DFT results

Cs₄BiAsO₅ [No. 8] / r2SCAN (remark: doubtful) / hole mass (harmonic mean over directions): 3.812 m_e